Simulation summary

r2SCAN predicts that the neutral B vacancy in hexagonal ReB2 (54 atoms per supercell) has a DOS within ~0.4 eV of EF of 0.258 states/eV per atom.

rev-vdW-DF2 predicts that a neutral Th vacancy in ThGeSe [I4/mmm] (30-atom cell) (remark: doubtful) has a DOS within ~0.4 eV of EF of 0.369 states/eV per atom.

LDA predicts that ordered Nb0.8Ta0.2C [Amm2] has a DOS within ~0.4 eV of EF of 0.765 states/eV per atom.

PBE gives Ag on the Au site in AuGaAl [I-4m2] (+4.5% equibiaxial strain parallel to (001), Ag doping level 12.5%) a DOS within ~0.4 eV of EF of 0.301 states/eV per atom.